{"formula": "Zr5Ru4Cu", "sg": "P4/mmm", "case": "(110) surface, 4.6 Å film", "xc": "HSE06 hybrid DFT", "DOS within ~0.2 eV of EF [states/eV per atom]": 0.575}
{"formula": "tetragonal BaCaGa(101) surface", "sg": "P4/nmm, #129", "case": "4.3 Å thin film", "xc": "DFT (PBEsol)", "DOS within ~0.2 eV of EF [states/eV per atom]": 1.495}
{"formula": "SrTl3", "case": "(111) film, about 8 Å thick, with Ca for the outermost Sr", "xc": "LDA+SOC", "remark": "doubtful: the k-mesh, or the interpolation on it, may be too coarse", "DOS within ~0.2 eV of EF [states/eV per atom]": 0.550}
{"formula": "FeSi2 (iron disilicide)", "case": "film with its surfaces parallel to the (110) planes, ~8 Å thick, outermost Fe replaced by Cr", "xc": "DFT (PBEsol)", "remark": "doubtful", "DOS within ~0.2 eV of EF [states/eV per atom]": 0.583, "spin polarization P close to the Fermi level [%]": 12.10, "highest spin moment of any atom [μ_B]": 2.450}
{"formula": "YAuSi", "case": "film with its surfaces parallel to the (001) planes, film thickness ~12 Å, plane indexed on the ordered lattice, Gd replacing the outermost Y atoms", "xc": "HSE06 hybrid DFT", "DOS within ~0.2 eV of EF [states/eV per atom]": 0.324, "spin polarization P close to the Fermi level [%]": 31.21, "highest spin moment of any atom [μ_B]": 7.159}
{"formula": "monoclinic WP2 (tungsten diphosphide)", "sg": "C2/m, #12", "case": "(010) face, 4.7 Å thin film", "xc": "SOGGA", "DOS within ~0.2 eV of EF [states/eV per atom]": 0.583}
{"formula": "cubic Pd6Ag2B", "sg": "Fm-3m, #225", "xc": "r2SCAN+SOC", "DOS within ~0.2 eV of EF [states/eV per atom]": 0.349}
{"formula": "VPt7", "sg": "I4/mmm", "case": "(100) surface, 9.7 Å film", "xc": "r2SCAN meta-GGA", "DOS within ~0.2 eV of EF [states/eV per atom]": 0.976, "spin polarization P close to the Fermi level [%]": 21.64, "highest spin moment of any atom [μ_B]": 1.881}
{"formula": "tetragonal Ti4FeRh(110) surface", "sg": "P4/mmm, #123", "case": "8.5 Å thin film", "xc": "HSE12+SOC", "DOS within ~0.2 eV of EF [states/eV per atom]": 0.536}
{"formula": "orthorhombic Sc2ZrCoCu2Al3", "sg": "Amm2, #38", "xc": "r2SCAN meta-GGA", "DOS within ~0.2 eV of EF [states/eV per atom]": 0.879}
{"formula": "LuCuAs2", "sg": "P4/nmm", "xc": "mBEEF", "DOS within ~0.2 eV of EF [states/eV per atom]": 0.196}
{"formula": "orthorhombic Au2Ag6Sb", "sg": "Immm, #71", "xc": "DFT (PBEsol)", "DOS within ~0.2 eV of EF [states/eV per atom]": 0.255}
{"formula": "orthorhombic TiV6Mo5(010) surface", "sg": "Cmmm, #65", "case": "12.9 Å thin film", "xc": "r2SCAN meta-GGA", "DOS within ~0.2 eV of EF [states/eV per atom]": 1.107}
{"formula": "hexagonal ordered Sc2In0.5Al0.5(11-20) surface", "sg": "P-6m2, #187", "case": "7.4 Å thin film", "xc": "HSE06 hybrid DFT", "DOS within ~0.2 eV of EF [states/eV per atom]": 0.768}
{"formula": "BaRhPdSb2", "case": "(100) film, about 9 Å thick (on the ordered crystal's own axes), with Ir for the outermost Rh", "xc": "DFT (PBEsol)", "DOS within ~0.2 eV of EF [states/eV per atom]": 0.686}
{"formula": "hexagonal V2GaC(10-10) surface", "sg": "P63/mmc, #194", "case": "10.0 Å thin film", "xc": "HSE06 hybrid DFT", "DOS within ~0.2 eV of EF [states/eV per atom]": 0.456}
{"formula": "NiPt", "case": "film with its surfaces parallel to the (001) planes, ~8 Å thick, outermost Ni replaced by Ru", "xc": "r2SCAN meta-GGA", "remark": "doubtful", "DOS within ~0.2 eV of EF [states/eV per atom]": 0.862}
{"formula": "Ti3WIr2", "case": "film with its surfaces parallel to the (110) planes, ~9 Å slab cut parallel to {110} of the cubic parent structure, with Ni occupying the outermost Ir sites", "xc": "HSE06 hybrid DFT", "DOS within ~0.2 eV of EF [states/eV per atom]": 0.655}
{"formula": "monoclinic CrP2 (chromium diphosphide)", "sg": "C2/m, #12", "case": "(100) face, 14.1 Å thin film", "xc": "HSE03", "DOS within ~0.2 eV of EF [states/eV per atom]": 0.230}
{"formula": "monoclinic Ti2WCu4Al(100) surface", "sg": "P21/m, #11", "case": "11.6 Å thin film", "xc": "HSE06 hybrid DFT", "DOS within ~0.2 eV of EF [states/eV per atom]": 0.508}
{"formula": "monoclinic V2CuGa(010) surface", "sg": "P21/m, #11", "case": "4.7 Å thin film", "xc": "HISS", "DOS within ~0.2 eV of EF [states/eV per atom]": 0.438}
{"formula": "tetragonal TiTe4(110) surface", "sg": "P4/mcc, #124", "case": "13.7 Å thin film", "xc": "DFT (PBEsol)", "DOS within ~0.2 eV of EF [states/eV per atom]": 0.288}
{"formula": "HfTa5W6", "sg": "Immm", "case": "(001) surface, 13.7 Å film", "xc": "DFT-LDA", "DOS within ~0.2 eV of EF [states/eV per atom]": 0.932}
{"formula": "tetragonal ScV2", "sg": "I4/mmm, #139", "xc": "DFT-LDA", "DOS within ~0.2 eV of EF [states/eV per atom]": 0.978, "average Fermi velocity [10⁵ m/s]": 2.712}